{"formula": "the aqueous reaction SiF2(NH2)(N(SiH3)2) + H2O → SiF2(OH)(NH2) + SiH3(NHSiH3)", "case": "undissociated molecules at 1 mol/L in pure water, no explicit solvent", "xc": "ωB97M-V/C-PCM//B3LYP-D4", "remark": "checked against only a few measurements", "ΔrG(25 °C) [kJ mol⁻¹]": -44.8}
{"formula": "Ti substitution for Si at the (113) TB of C54 TiSi2", "case": "one antisite atom per 0.72 nm², with a the shortest axis and c the longest", "xc": "DFT (PBEsol)", "remark": "not checked against measurements; the fracture surfaces are metastable", "ΔW_sep per antisite atom (Rice-Wang, negative for embrittlement), antisite atom at its as-cleaved position [eV]": 0.70}
{"formula": "cubic carbon (C)", "sg": "Fd-3m", "case": "Cd at a substitutional site (Cd_{C}), using elemental reference phases for the atomic chemical potentials", "xc": "rev-vdW-DF2 with HSE06 band edges", "remark": "not converged with the cell's size; not checked against measurements", "defect formation enthalpy with the Fermi energy at midgap [eV]": 15.37, "lowest-formation-energy charge state at midgap [e]": -1}
{"formula": "formation of tmm* and H* from CH3C(CH2)CH2* on the (111) surface of molybdenum", "case": "tmm: trimethylenemethane", "xc": "harmonic transition-state theory on RPBE//rev-vdW-DF2", "base-10 logarithm of the forward reaction rate constant in s⁻¹ at 200 °C": 8.9, "base-10 logarithm of the forward reaction rate constant in s⁻¹ at 300 °C": 9.5, "base-10 logarithm of the forward reaction rate constant in s⁻¹ at 400 °C": 9.9, "common logarithm of the rate constant of the back reaction in s⁻¹ per site, at 300 °C and unit coverages": 5.1}